According to rev-vdW-DF2//r2SCAN+rVV10, AlCl3 on AlN(0001) covered by F at three-quarters of a monolayer, counted per top Al atom (1.00 intact molecules per nm²) (remark: not checked against measurements; partly dissociated, with a bond stretched by over 18%; the slab has an unscreened polarization field; counts from the monomer, though the vapour can be largely dimers; at best metastable, as a reacted form is lower in r2SCAN+rVV10; a bond of the surface opens) has an energy of adsorption, negative when adsorption is favorable of -3.20 eV.
At the RPBE//rev-vdW-DF2 level, the reaction Al(CH3CH(CH2)CH3)2(N(CH3)2)* → Al(CH3CH(CH2)CH3)(N(CH3)2)* + CH3CH(CH2)CH3* on Al-terminated Al3Ti(110) shows an intrinsic activation energy of the surface step, from the adsorbed reactant of 0.13 eV and an apparent activation energy relative to the gas-phase reactant of -0.09 eV.
According to r2SCAN, an O atom (bonded to 2 In and 2 Zn; 3.23 Å from the defect) at interstitial H (charge -1; as a hydroxyl; nearest metals Ga at 2.4 Å, In at 2.5 Å, In at 2.7 Å, In at 2.9 Å and In at 3.1 Å) in amorphous InGaZnO4 (remark: such values missed their lab check; a learned potential made the glass; metals trap two of the electrons, and in HSE06 such forms are almost never as stable as charge +1; includes a lasting rearrangement of the glass; the sign means little, as η is near 1) has an oxygen-17 quadrupolar coupling C_Q of -1.00 MHz and an asymmetry parameter η of the electric field gradient tensor of 0.94.
According to r2SCAN+rVV10, GeCl<sub>4</sub>/α-quartz SiO<sub>2</sub>(0001), geminal silanol density 9.7 nm⁻² (coverage 0.70 per nm², intact) has a shortest nonbonded distance from Ge of the adsorbed species to O of the substrate surface of 3.18 angstrom and a largest change in d(Ge–Cl) from the free to the adsorbed molecule of 0.009 angstrom.
At the CCSD(T)//ωB97X-D3(BJ) level, gaseous SiH3(OCH2CF3) (name: (2,2,2-trifluoroethoxy)silane) (remark: not checked against measurements; the ion is at best metastable) shows an adiabatic electron affinity (AEA) of -0.71 eV and a VDE (anion) of 1.12 eV.
According to scalar-relativistic r2SCAN, the isolated neutral Fe–Ni diatomic system (lowest electronic state found) has an energy of the highest occupied orbital at an internuclear distance of 0.6 Å of -4.76 eV, an energy of the highest occupied orbital at an internuclear distance of 0.7 Å of -4.37 eV, an energy of the highest occupied orbital at an internuclear distance of 0.8 Å of -4.45 eV, an energy of the highest occupied orbital at an internuclear distance of 0.9 Å of -4.43 eV, an energy of the highest occupied orbital at an internuclear distance of 1 Å of -4.19 eV and an energy of the highest occupied orbital at an internuclear distance of 1.1 Å of -3.73 eV.
According to r2SCAN+rVV10//rev-vdW-DF2, the NiSi<sub>2</sub> (331) surface [#225] (outer planes as cut: Ni/Si/Si/Ni at depths of 0.0/0.3/0.9/1.2 Å) (remark: not checked against measurements) has a surface energy (at mid-range chemical potentials) of 1.8 J m-2.
According to HISS, the N_O defect in a-In-Zn-O (In/Zn = 1/2) (at an O site originally bonded to Zn at 1.92 Å, Zn at 1.99 Å, Zn at 2.08 Å, In at 2.10 Å) (remark: a learned potential made the glass; not checked against measurements, and a related check on crystals missed; one site in one model) has a (+/−) transition level below the conduction band of 0.77 eV and a (+/−) transition level above the valence band of 2.18 eV.
According to B2GP-PLYP-D3(BJ)//ωB97X-D3(BJ), the gas-phase dissociation BH3(NCMe) → BH3 + MeCN (NCMe: acetonitrile) (remark: not checked against measurements) has a BDE at 0 K of 0.80 eV.
At the HSE06 level, P on Zr's site in HfZrO4 [P21] (an ordered alloy) (remark: this method missed its lab check) shows an upper limit of the stable charge-state range of 1 e and a lower limit of the stable charge states of -1 e.
According to r2SCAN+rVV10, the reaction O-H* + Mo(NMe2)4 → O-Mo(NMe2)3* + HNMe2 (Mo(NMe2)4 = tetrakis(dimethylamido)molybdenum) on wz-CoO(0001) with 5.7 bridging OH nm⁻², as a model of the native oxide on cobalt (1.40 nm² cell) has a Bader charge on the reacting H atom in the transition state of 0.59 e, a Bader charge on the reacting Mo atom in the transition state of 2.08 e and a Bader charge on the reacting N atom in the transition state of -1.16 e.
At the LC-ωPBE-D3(BJ)/SMD//B3LYP-D4 level, the aqueous cleavage of the Ga-O bond of Ga(OH)2(H2O)-OIn(OH)2(H2O) (a cluster model of an oxide of In, Ga, Zn or Sn, such as IGZO or ITO) by F⁻ (3 further explicit waters, etchant at 1 mol/L, a path on which the metal first binds the new group) (remark: this method missed its lab check; the metal has fewer neighbors than in many solids, so may react far more easily than its film; the metal may hold too few waters; ωB97M-V's barriers on metals are below measured ones; forms with a further bridge, which can be much lower, were left out) shows a ΔG‡(25 °C, largest rise from reactants or any earlier minimum) of 29.9 kJ mol⁻¹ and a log10 of the reaction rate per bond in 1/s from the Eyring equation at 25 °C with 1 M etchant of 7.6.
According to PBEsol on HSE06 geometries, an O interstitial defect in β-Si<sub>3</sub>N<sub>4</sub> [#176] (charge -1, spin 1/2, about Cs symmetry) (remark: this charge is never the stable one) has a total net spin on nitrogen atoms of 0.33 electrons, a total net spin on oxygen atoms of 0.67 electrons and a total net spin on silicon atoms of 0.00 electrons.
At the transition-state theory on HSE06-D3(BJ)//r2SCAN+rVV10 level, HfI4 adsorbed on a full inhibitor layer of bis(dimethylamino)dimethylsilane (bound by SiMe2(NMe2)2 + H* → SiC4H12N* + C2H7N; 1.7 per nm²), less one molecule per cell, on amorphous HfO<sub>2</sub> with 6.7 OH/nm² (1.19 nm² cell, gas at 10 Pa) (remark: not checked against measurements; one patch of a glass that a learned potential made; with estimated vibrations) shows a base-10 logarithm of the equilibrium fractional coverage of the intact adsorbate at 250 °C, without reactions of 0.0.
At the r2SCAN level, a free-standing 1.84 nm thick (111) film of CoSi2 [Fm-3m] (18 atomic layers, both faces Si-terminated and cut 0.77 Å above the next Co layer, 300 K, current along [10-1]) (remark: not checked against measurements) shows a ballistic electrical conductance per unit transverse length of 19.4 G₀/nm, a Sharvin conductance per unit area of 0.818 ×10¹⁵ S/m², a ballistic conductance per unit area normalised by its bulk value of 1.02 and a bulk-normalized conductivity (CRTA, same τ as bulk) of 0.776.
According to r2SCAN ΔSCF on r2SCAN+rVV10 geometries, a C atom (in C12H10Mo; bonded to H, 2 C and Mo, and to Ru of the surface) of reacted Mo(C6H6)2 (split into C12H10Mo (on Ru) and 2 × H (on Ru)) on uncovered (0001) face of ruthenium (coverage 0.99 per nm²) (remark: its lab check passed, but had no case like this; other products may be lower) has a BE(C 1s) relative to the Fermi edge with single-line experimental calibration of 284.12 eV.
According to r2SCAN, tungsten at the coincidence-lattice interface between Ru(0001) and the N-terminated (0001) face of WC-type TaN (one solute atom per 1.01 nm², matched at 16:13 surface cells, rotated by 13.9°, TaN strained by 2.2% and 2.2%) (remark: not checked against measurements; an idealized interface, with no sites tried inside the TaN; may not be fully relaxed; the fracture surfaces are metastable) has a ΔE<sub>seg</sub> (free surface) for a solute moving from a bulk Ru substitutional site onto the TaN fracture surface, negative if bound of -0.01 eV.
According to r2SCAN+rVV10, an F atom (bonded to C; one of 2 alike) of gaseous carbonyl fluoride (COF2) (isolated molecule) has a d(F–C) of 1.32 angstrom.
According to rev-vdW-DF2, decomposition of adsorbed Ir(C2H4)Cl2 to adsorbed IrCl2 and adsorbed C2H4 on the Ir(111) surface (remark: this method puts whole depositions too far uphill; a bond is so stretched that an adsorbate may be little more than its pieces) has a Δ<sub>r</sub>E for separately adsorbed species of -0.19 eV.
According to r2SCAN on r2SCAN+rVV10 geometries, a surface Si atom (bonded to 3 Si and 2 Ti, and to O of the adsorbate; 0.6 Å above the adsorbate-free surface's top heavy atom) beside intact adsorbed RuO4 on bare, unpassivated (001) surface of the C54 polymorph of TiSi<sub>2</sub> (coverage 0.64 per nm²) (remark: the thin slab distorts; the surface is metastable, as it has a lower form; partly dissociated, with a bond stretched by over 18%; at best metastable, as a reacted form is lower; a bond of the surface opens) has a ground-state Bader charge of Si of 0.52 e and a final-state Bader charge of Si, including the core-hole charge of -0.06 e.
According to transition-state theory on rev-vdW-DF2//r2SCAN+rVV10, MoOCl4 adsorbed on a full inhibitor layer of acetic acid (bound by AcOH → C2H3O2* + ½ H2; 5.6 per nm²), less one molecule per cell, on bare TiN(100) slab (1.78 nm² cell, gas at 10 Pa) (remark: not checked against measurements; with estimated vibrations) has a base-10 logarithm of the equilibrium fractional coverage of the intact adsorbate at 400 °C, without reactions of 0.0.
At the ωB97M-V//ωB97X-D3(BJ) level, the ZrH<sub>3</sub>⁺ + SH⁻ channel in the electron-impact ion-pair dissociation of gas-phase ZrH<sub>3</sub>(SH) (remark: not checked against measurements) shows a thermodynamic energy threshold E<sub>thr</sub> at 0 K of 9.14 eV.
According to CCSD(T)//ωB97X-D3(BJ), the gas-phase dissociative electron attachment e⁻ + AlMe3 → AlMe2⁻ + CH3 (remark: not checked against measurements) has a thermodynamic energy threshold E<sub>thr</sub> at 0 K of 2.55 eV.
At the RPBE//rev-vdW-DF2 level, the reaction WCl5(g) + 9/2 SiH4(g) → WSi2(s) + 5/2 SiCl2(g) + 9 H2(g) (remark: this method missed its lab check, putting depositions too far uphill) shows an electronic energy of reaction of -0.60 eV, a reaction Gibbs energy at 200 °C with all gaseous species at partial pressures of 1 bar of -4.29 eV, a reaction Gibbs energy at 300 °C with all gaseous species at partial pressures of 1 bar of -4.98 eV and a reaction Gibbs energy at 400 °C with all gaseous species at partial pressures of 1 bar of -5.68 eV.
At the ωB97M-V//ωB97X-D3(BJ) level, the gas-phase ion-pair formation e⁻ + V(NEtMe)3 → V(NEtMe)2⁻ + NEtMe⁺ (rearranged) + e⁻ (remark: not checked against measurements) shows a thermodynamic energy threshold E<sub>thr</sub> at 0 K of 7.96 eV.
According to LAK + Landauer transport, the bcc Mo(110) / W-terminated W5Si3-type W5Si3(110) junction (listed from the bottom up, matched at 18:4 surface cells, strained by up to 2.3%, each crystal's close-packed rows turned from the last one's by 7°) (remark: the same calculation in r2SCAN missed its lab check on sharp joins of pure metals; an idealized interface; may not be converged) has an areal resistance of 2.80 fΩ m², an average reflection probability R for electrons incident from the lower Mo side of 78.2 %, a R̄ for electrons incident from the upper W<sub>5</sub>Si<sub>3</sub> of 52.3 % and a Landauer–Büttiker conductance per unit area of 0.2332 ×10¹⁵ S/m².
According to HSE06, a threefold-coordinated As with a dangling bond, bonded to one As, one Ga and one In, near the interface of Al<sub>2</sub>O<sub>3</sub> on the As-terminated In<sub>0.5</sub>Ga<sub>0.5</sub>As(001) surface (1.4 Å into the In0.5Ga0.5As from interface 2, the lower As-terminated (001) face of In0.5Ga0.5As against Al2O3, total charge 0, reaction: As• + NH3 → As-NH2 + H) (remark: one path at one site in one model; the bonds that change differ from those named; the released atom ends up bonded, not free; the products have a lower arrangement; not checked against measurements) has an E<sub>TS</sub> − E<sub>FS</sub> of 0.48 eV and an energy difference between final and initial states, E<sub>f</sub> − E<sub>i</sub> of 0.48 eV.
At the r2SCAN level, interstitial Fe in β-Ga2O3 [C2/m] shows a shortest Fe–O separation, defect charge +5 of 1.84 angstrom, a shortest Fe–O separation, defect charge +4 of 1.87 angstrom, a shortest Fe–O separation, defect charge +3 of 1.86 angstrom, a shortest Fe–O separation, defect charge +2 of 1.77 angstrom and a shortest Fe–O separation, defect charge +1 of 1.81 angstrom.
At the harmonic transition-state theory on RPBE//rev-vdW-DF2 level, the reaction Ni(CH2CHCH2)(Cp)* + O* → Ni(cyclo[CCHCHCHCH])(CH2CHCH2)* + OH* on Ni(111) shows a log10(k<sub>rev</sub>/s⁻¹) at 300 °C, per site at unit coverages of -2.8.
At the RPBE level, AlRu [#221] (under a constant hydrostatic pressure of 8 GPa, in shear on (110) along [001], other stresses relaxed, stress and strain counted from the hydrostatic state) shows a shear stress based on instantaneous area at a shear strain γ of 1.4% of 1.89 GPa, a shear stress based on instantaneous area at a shear strain γ of 3.5% of 4.69 GPa, a shear stress based on instantaneous area at a shear strain γ of 7% of 9.07 GPa, a shear stress based on instantaneous area at a shear strain γ of 10.5% of 12.8 GPa, a shear stress based on instantaneous area at a shear strain γ of 14% of 15.7 GPa and a shear stress based on instantaneous area at a shear strain γ of 17.5% of 17.7 GPa.
According to harmonic transition-state theory on rev-vdW-DF2, the elementary step NH<sub>3</sub>* + O* → NH<sub>2</sub>* + OH* on Cu(111) (remark: this method missed its lab check on barriers; a lower minimum lies just before the saddle) has a base-10 logarithm of the per-site forward rate constant in s⁻¹ at 200 °C and unit coverages of 8.2, a base-10 logarithm of the per-site forward rate constant in s⁻¹ at 300 °C and unit coverages of 9.1 and a base-10 logarithm of the per-site forward rate constant in s⁻¹ at 400 °C and unit coverages of 9.7.
At the scalar-relativistic r2SCAN level, the isolated neutral P–Ir diatomic system (lowest electronic state found, spin-unrestricted) shows an excess of α over β electrons at an interatomic distance of 1.2 Å of 0.00, an excess of α over β electrons at an interatomic distance of 1.3 Å of 0.00, an excess of α over β electrons at an interatomic distance of 1.4 Å of 0.00, an excess of α over β electrons at an interatomic distance of 1.5 Å of 0.00, an excess of α over β electrons at an interatomic distance of 1.6 Å of 0.00 and an excess of α over β electrons at an interatomic distance of 1.8 Å of 0.00.